compound, space group, system, method, remark, result, experiment
SiC, "R3m, rhombohedral", -, GGA-PBEsol, -, density of states N(E) averaged over approximately E_F ± 0.2 eV 0.122 states/eV per atom, -
EuPd2Sn2, "P4/nmm, tetragonal", -, r2SCAN meta-GGA, doubtful, density of states N(E) averaged over approximately E_F ± 0.2 eV 0.839 states/eV per atom; spin polarization near the Fermi level 48.48 %, -
WNbO4, Cmmm, +3% biaxial strain in the (001) plane, r2SCAN meta-GGA, -, density of states N(E) averaged over approximately E_F ± 0.2 eV 0.463 states/eV per atom, -
Fe6SnGeC2, "P4/mmm, tetragonal", -, GGA-PBEsol, -, density of states N(E) averaged over approximately E_F ± 0.2 eV 0.867 states/eV per atom, -
ZrN, "P6_3/mmc, hexagonal", under biaxial strain of +2.25% in the (10-10) plane, GGA-PBE, -, density of states N(E) averaged over approximately E_F ± 0.2 eV 0.303 states/eV per atom; E_strained − E_unstrained 19.00 meV atom⁻¹; mean in-plane stress (negative in compression) 10.82 GPa, -
PtCu4, "R-3m, rhombohedral", -, GGA-PBEsol, -, density of states N(E) averaged over approximately E_F ± 0.2 eV 0.338 states/eV per atom, -
LuTiGe, "P4/nmm, tetragonal", -, GGA-PBEsol, -, density of states N(E) averaged over approximately E_F ± 0.2 eV 0.854 states/eV per atom, -
LaInGa, "P-6m2, hexagonal", under biaxial strain of +0.75% in the (10-10) plane, PBE+D3(BJ), -, density of states N(E) averaged over approximately E_F ± 0.2 eV 0.510 states/eV per atom; average Fermi velocity 5.492 10⁵ m/s, -
Fe2CoNiB4, "Pm, monoclinic", under biaxial strain of -2% in the (001) plane, GGA-PBE, -, density of states N(E) averaged over approximately E_F ± 0.2 eV 0.489 states/eV per atom; spin polarization near the Fermi level -54.91 %; largest local magnetic moment (spin contribution) 0.949 Bohr magnetons; E_strained − E_unstrained 8.238 meV atom⁻¹; mean in-plane stress (negative in compression) -8.410 GPa, -
Ni2PI, "Cm, monoclinic", under biaxial strain of +3.6% in the (001) plane, PBE+SOC, -, density of states N(E) averaged over approximately E_F ± 0.2 eV 0.715 states/eV per atom, -
HfNbCN, "R3m, rhombohedral", -, GGA-PBEsol, -, density of states N(E) averaged over approximately E_F ± 0.2 eV 0.335 states/eV per atom; average Fermi velocity 6.587 10⁵ m/s, -
AuAlTe2, "R-3m, rhombohedral", -, GGA-PBE, -, density of states N(E) averaged over approximately E_F ± 0.2 eV 0.450 states/eV per atom; average Fermi velocity 7.066 10⁵ m/s, -
CePtGa3, "I-4m2, tetragonal", -, LAK, doubtful, density of states N(E) averaged over approximately E_F ± 0.2 eV 0.503 states/eV per atom; spin polarization near the Fermi level 27.11 %, -
RuMoN2, "P-6m2, hexagonal", -, GGA-PBE, -, density of states N(E) averaged over approximately E_F ± 0.2 eV 0.838 states/eV per atom; average Fermi velocity 3.184 10⁵ m/s, -
B2 ZrNi, -, -, GGA-PBEsol, -, density of states N(E) averaged over approximately E_F ± 0.2 eV 1.127 states/eV per atom; average Fermi velocity 4.404 10⁵ m/s, -
CoPd, C2/m, +1% biaxial strain in the (100) plane, GGA-PBE, -, density of states N(E) averaged over approximately E_F ± 0.2 eV 1.216 states/eV per atom; average Fermi velocity 2.616 10⁵ m/s; spin polarization near the Fermi level -78.18 %; largest local magnetic moment (spin contribution) 1.981 Bohr magnetons; E_strained − E_unstrained 2.812 meV atom⁻¹; mean in-plane stress (negative in compression) 3.149 GPa, "unstrained CoPd (phase not stated): ordered moment 1.97 μB (for Co, neutron diffraction)"